r2SCAN run on ZrSi₂ (Cmcm, No. 63), migration of the S interstitial, at the highest saddle point of the 3D migration path, S with 2 Si and 4 Zr neighbors and host Si off-site, while at the energy minimum S displaces one Si and sits on its site (remark: rough, from a coarse k-mesh) finished: V_rel = 25.3 Å^3
RPBE ΔSCF on r²SCAN+rVV10 geometries run on clean Mo(110), N atom (bonded to 2 C and Hf) of intact adsorbed Hf(NEtMe)4, adsorbed at a surface density of 0.65 × 10¹⁴ per cm² (remark: its lab check passed, but had no case like this; the hole is probably overscreened in this small cell; a charge-transfer final state, so the main line may lie higher) finished: binding energy of the N 1s photoemission line (zero at the Fermi level, calibrated using one measured line) = 398.15 eV
r²SCAN+rVV10 run on GaMe3 adsorbed on AlN(10-10), with one NH2 on each top Al and one H on each top N, coverage 1.08 per nm², intact finished: net Bader charge of the adsorbate = -0.11 e, vacuum level shift upon adsorption = 0.97 eV
r²SCAN+rVV10 run on β-Si₃N₄(10-10) after N → 3 Br substitution at 4.5 sites/nm² on the clean surface, simulation cell with a 1.32 nm² cross-section parallel to the surface (remark: a rebuilt layer, which a real surface needn't reach; from a provisional projection) finished: average ICOHP of uncleaved silicon–nitrogen back bonds before the surface is modified (raised surface Si with 2 added Br attached) = -8.20 eV, post-modification average ICOHP of the intact back-bonds to N from a raised surface Si coordinated to 2 added Br = -7.58 eV
harmonic transition-state theory on r²SCAN+rVV10//rev-vdW-DF2 run on reaction HfH(cyclo[CCHCHCHCH])(Cp)* → HfH(Cp)* + cyclo[CCHCHCHCH]* on Hf/N-terminated HfN(100) (remark: the same calculation in rev-vdW-DF2 missed its lab check on barriers; the saddle has no imaginary mode on a rigid slab) finished: log10 k_fwd (s⁻¹) at 200 °C = -1.6, log10 k_fwd (s⁻¹) at 300 °C = 1.0, log10 k_fwd (s⁻¹) at 400 °C = 2.8, log10 of the reverse reaction rate per site in s⁻¹ at unit coverages and 300 °C = 8.0
r²SCAN ΔSCF on r²SCAN+rVV10 geometries run on α-cristobalite SiO₂ (101) with a trimethylsiloxy grafting density of 2.4 nm⁻² and a surface OH density of 2.4 nm⁻², C atom (in a molecule with no bond to the surface; bonded to H and 2 C; one of 5 alike) of intact adsorbed benzaldehyde, adsorbed at a surface density of 0.61 × 10¹⁴ per cm² (remark: its lab check passed, but had no case like this; one of several forms of this termination; at best metastable, as a reacted form is lower) finished: E_B(C 1s) (adsorbate-free surface E_vac = 0, calibrated to one experimental line) = 290.24 eV
r²SCAN+rVV10 run on Ge(111) with 1 ML on-top H (one per top Ge) and 2.4 O/nm² adsorbed, simulation cell with a 1.25 nm² cross-section parallel to the surface finished: mean Bader charge of added O bonded to 1 Ge and 1 H = -1.20 e, avg. O–Ge bond length, added O coordinated by 1 Ge and 1 H atoms = 1.805 Å, mean d(O–H) for added O coordinated to 1 Ge and 1 H = 0.964 Å
rev-vdW-DF2 run on CH₂CCH* dissociation into CH₂C* and CH* on the Al/Ru-terminated RuAl(110) surface (remark: not checked against measurements) finished: surface reaction energy ΔE, each adsorbate in its own cell = -0.42 eV
r2SCAN run on non-crystalline Ga-Zn oxide of metal composition Ga:Zn = 5:1, O atom (bonded to 2 Ga and 1 Zn; 3.31 Å from the defect) at interstitial H (charge -1; as H on metal; nearest metals Ga at 1.6 Å, Zn at 1.9 Å, Ga at 3.0 Å, Ga at 3.2 Å and Ga at 3.2 Å) (remark: such values missed their lab check; a learned potential made the glass; usually not the lowest form at this charge) finished: ¹⁷O quadrupolar coupling constant C_Q = 5.71 MHz, quadrupolar asymmetry parameter η_Q = 0.15
rev-vdW-DF2 run on TaF₅* → TaF₄* + F* on the Al-terminated Al₃Ta(110) surface with 2.9 C₂H₅/nm² preadsorbed, 1.4 nm² of surface per periodic cell (remark: this method missed its lab check on clean surfaces' barriers) finished: E_TS − E_IS, with the adsorbed reactant as initial state = 0.07 eV, transition-state energy relative to the separately adsorbed products = 0.18 eV, transition-state energy relative to the gas-phase reactant = -2.04 eV, change in transition-state energy from the clean surface, with both energies relative to the gas = 0.06 eV
r²SCAN-D4/SMD//B3LYP-D4 run on NH₃-assisted aqueous hydrolysis of the Si-O bond in Si(OH)₂-O of the strained-SiO₂ ring model Si(OH)₂O(SiH₂O), explicit solvation by 3 further H2O, 1 mol dm⁻³ etchant, by an associative mechanism (remark: this method missed its lab check) finished: Gibbs free energy of the reactant complex relative to the separated reactants at 25 °C = -5.4 kJ/mol, activation free energy ΔG‡ from the isolated reactants to TS1 at 25 °C (H transfer with formation of the Si-O bond) = 15.3 kJ/mol, Gibbs free energy change for forming the intermediate adduct from the separated reactants at 25 °C = -33.2 kJ/mol, ΔG of TS2 vs. separated reactants (Si–O cleavage, 25 °C) = -27.7 kJ/mol, relative Gibbs energy of the post-reaction complex (25 °C, separated reactants as zero) = -96.0 kJ/mol
r2SCAN run on non-crystalline In-Ga oxide of metal composition In:Ga = 1:2, O atom (bonded to 3 In and 1 Ga at 1.95 to 2.24 Å), melt-quench model no. 3, without defects (remark: such values missed their lab check; a learned potential made the glass; the sign means little, as η is near 1) finished: ¹⁷O quadrupolar coupling constant C_Q = 1.21 MHz, quadrupolar asymmetry parameter η_Q = 0.97